Computed values

A Hf atom (bonded to 4 O, and to 3 O of the surface) of intact adsorbed Hf(OMe)4 on hydroxylated α-Al2O3 (0001) facet with bridge-bonded OH at a surface concentration of 15.3/nm² (coverage 0.73 per nm²) was studied in HSE06 ΔSCF on r²SCAN+rVV10 geometries (remark: its lab check passed, but had no case like this; its calibration, in a metal, may not carry over; less sure for a transition metal in a compound), where its Hf 4f7/2 BE (vs. E_vac of the adsorbate-free surface, one-point calibration to experiment) equals 20.14 eV. Within CCSD(T)//PBE0-D3(BJ), the gas-phase reaction MoCl4 + SiH4 → MoHCl3 + SiH3Cl (remark: not checked against measurements; oxidative addition wasn't searched) is found to have a Δ‡H (one step, 298 K, from separated reactants) of 95.4 kJ/mol.